First-principles data

DFT (r2SCAN) predicts that Sm2ZrS5 (space group No. 62) has a rms displacement at 298 K (Sm, a) of 0.084 Å, a rms displacement at 298 K (Sm, b) of 0.074 Å, a rms displacement at 298 K (Sm, c) of 0.080 Å, a rms displacement at 298 K (Zr, a) of 0.077 Å, a rms displacement at 298 K (Zr, b) of 0.074 Å and a rms displacement at 298 K (Zr, c) of 0.072 Å.
r2SCAN+rVV10 gives TmOI (space group P4/nmm) a rms displacement at 298 K (Tm, c) of 0.093 Å, a rms displacement at 298 K (Tm, perpendicular to c) of 0.070 Å, a rms displacement at 298 K (O, c) of 0.101 Å, a rms displacement at 298 K (O, perpendicular to c) of 0.072 Å, a rms displacement at 298 K (I, c) of 0.105 Å and a rms displacement at 298 K (I, perpendicular to c) of 0.118 Å.
DFT (r2SCAN) gives LaZn5 (space group No. 191) a rms displacement at 298 K (La, c) of 0.086 Å, a rms displacement at 298 K (La, perpendicular to c) of 0.091 Å, a rms displacement at 298 K (Zn, c) of 0.089 Å and a rms displacement at 298 K (Zn, perpendicular to c) of 0.107 Å.
DFT (r2SCAN) predicts that Nd3UO6Cl3 (space group No. 176) has a rms displacement at 298 K (Cl, c) of 0.101 Å and a rms displacement at 298 K (Cl, perpendicular to c) of 0.105 Å.
DFT (r2SCAN) gives LuPt2Si2 (space group No. 129) a rms displacement at 298 K (Lu, c) of 0.089 Å, a rms displacement at 298 K (Lu, perpendicular to c) of 0.082 Å, a rms displacement at 298 K (Pt, c) of 0.086 Å, a rms displacement at 298 K (Pt, perpendicular to c) of 0.077 Å, a rms displacement at 298 K (Si, c) of 0.076 Å and a rms displacement at 298 K (Si, perpendicular to c) of 0.081 Å.
DFT (r2SCAN) predicts that BaAs2O6 (space group P63/mcm) has a rms displacement at 298 K (Ba, c) of 0.071 Å, a rms displacement at 298 K (Ba, perpendicular to c) of 0.087 Å, a rms displacement at 298 K (As, c) of 0.074 Å, a rms displacement at 298 K (As, perpendicular to c) of 0.058 Å, a rms displacement at 298 K (O, c) of 0.086 Å and a rms displacement at 298 K (O, perpendicular to c) of 0.078 Å.
DFT (r2SCAN) gives K3Tl3SnO8 (space group No. 166) a rms displacement at 298 K (K, c) of 0.100 Å, a rms displacement at 298 K (K, perpendicular to c) of 0.133 Å, a rms displacement at 298 K (Tl, c) of 0.103 Å, a rms displacement at 298 K (Tl, perpendicular to c) of 0.071 Å, a rms displacement at 298 K (Sn, c) of 0.081 Å and a rms displacement at 298 K (Sn, perpendicular to c) of 0.067 Å.
DFT (r2SCAN) gives hexagonal Lu2O3 a rms displacement at 298 K (Lu, c) of 0.068 Å, a rms displacement at 298 K (Lu, perpendicular to c) of 0.073 Å, a rms displacement at 298 K (O, c) of 0.084 Å and a rms displacement at 298 K (O, perpendicular to c) of 0.088 Å.
DFT (r2SCAN) predicts that LiGaCl3 (space group Pnma) has a rms displacement at 298 K (Li, a) of 0.206 Å, a rms displacement at 298 K (Li, b) of 0.229 Å, a rms displacement at 298 K (Li, c) of 0.218 Å, a rms displacement at 298 K (Ga, a) of 0.126 Å, a rms displacement at 298 K (Ga, b) of 0.138 Å and a rms displacement at 298 K (Ga, c) of 0.131 Å.
DFT (r2SCAN) gives Cu2O3 (space group No. 43) a rms displacement at 298 K (Cu, a) of 0.063 Å, a rms displacement at 298 K (Cu, b) of 0.061 Å, a rms displacement at 298 K (Cu, c) of 0.080 Å, a rms displacement at 298 K (O, a) of 0.074 Å, a rms displacement at 298 K (O, b) of 0.078 Å and a rms displacement at 298 K (O, c) of 0.087 Å.
DFT (r2SCAN) gives RbNa3Li12Si4O16 (space group No. 87) a rms displacement at 298 K (Rb, c) of 0.101 Å, a rms displacement at 298 K (Rb, perpendicular to c) of 0.108 Å, a rms displacement at 298 K (Na, c) of 0.122 Å, a rms displacement at 298 K (Na, perpendicular to c) of 0.122 Å, a rms displacement at 298 K (Li, c) of 0.100 Å and a rms displacement at 298 K (Li, perpendicular to c) of 0.110 Å.
r2SCAN+U predicts that Cs4Co3F10 (space group P-1) has a rms displacement at 298 K (F, a) of 0.135 Å, a rms displacement at 298 K (F, b) of 0.134 Å and a rms displacement at 298 K (F, c) of 0.152 Å.